HSE06 run on monoclinic potassium bismuth neptunium selenide (K3BiNp2Se6) (C2/m, monoclinic) finished: computed least direct gap = 2.50 eV
r2SCAN+rVV10 run on orthorhombic yttrium telluride (YTe2) (Immm, orthorhombic) finished: colour CIELAB (L*) = 61, colour CIELAB (a*) = 14, colour CIELAB (b*) = 4, colour CIELAB (C*) = 15